DFT results

Ca3AsCl3 (space group Pm-3m) / r2SCAN and r2SCAN+rVV10 / high-frequency dielectric constant 4.12 / ε_ion 5.20 / n 2.03 / birefringence magnitude 0.000 / normal-incidence reflectivity from ε∞ 0.116 / electronic polarisability 22.7 Å³ per formula unit
SrCrTeO6 (space group P-31c) / HSE06 / high-frequency dielectric constant 3.74 / n 1.93 / birefringence magnitude 0.310 / normal-incidence reflectivity from ε∞ 0.101 / electronic polarisability 14.0 Å³ per formula unit
NaAs (space group P212121) / r2SCAN / high-frequency dielectric constant 8.39 / ε_ion 5.48 / n 2.90 / birefringence magnitude 0.550 / normal-incidence reflectivity from ε∞ 0.237 / electronic polarisability 8.19 Å³ per formula unit
MnY2Se4 (space group Fd-3m) / r2SCAN+rVV10 and PBEsol+U / high-frequency dielectric constant 7.01 / ε_ion 6.70 / n 2.65 / birefringence magnitude 0.000 / normal-incidence reflectivity from ε∞ 0.204 / electronic polarisability 30.5 Å³ per formula unit
CoSi3P3 (space group P21) / HSE06 / high-frequency dielectric constant 14.8 / n 3.84 / birefringence magnitude 0.081 / normal-incidence reflectivity from ε∞ 0.345 / electronic polarisability 21.1 Å³ per formula unit
C6H8BKN4 (space group Cmc21) / HSE06 / high-frequency dielectric constant 2.53 / n 1.59 / birefringence magnitude 0.059 / normal-incidence reflectivity from ε∞ 0.052 / electronic polarisability 16.8 Å³ per formula unit
hydroxylborite (Mg3BO6H3) / HSE06 / high-frequency dielectric constant 2.56 / n 1.60 / birefringence magnitude 0.031 / normal-incidence reflectivity from ε∞ 0.053 / electronic polarisability 9.05 Å³ per formula unit
Mn2GeTe2F2 (space group P-4m2) / r2SCAN and PBEsol+U (remark: has imaginary modes) / high-frequency dielectric constant 16.1 / n 4.01 / birefringence magnitude 1.170 / normal-incidence reflectivity from ε∞ 0.361 / electronic polarisability 28.2 Å³ per formula unit / maximum polar-mode LO frequency ωLO 353 1/cm
AgNiF3 (space group Cmcm) / r2SCAN+U and HSE06 / high-frequency dielectric constant 2.82 / ε_ion 4.40 / n 1.68 / birefringence magnitude 0.040 / normal-incidence reflectivity from ε∞ 0.064 / electronic polarisability 5.43 Å³ per formula unit
GeWF6 (space group R-3) / HSE06 / high-frequency dielectric constant 2.78 / n 1.67 / birefringence magnitude 0.057 / normal-incidence reflectivity from ε∞ 0.063 / electronic polarisability 10.7 Å³ per formula unit
Cr2SrF6 (space group C2/m) / r2SCAN+U and HSE06 / high-frequency dielectric constant 2.16 / ε_ion 4.37 / n 1.47 / birefringence magnitude 0.038 / normal-incidence reflectivity from ε∞ 0.036 / electronic polarisability 9.19 Å³ per formula unit
Dy2B4O9 (space group P-1) / r2SCAN / high-frequency dielectric constant 3.40 / ε_ion 7.65 / n 1.85 / birefringence magnitude 0.038 / normal-incidence reflectivity from ε∞ 0.088 / electronic polarisability 14.6 Å³ per formula unit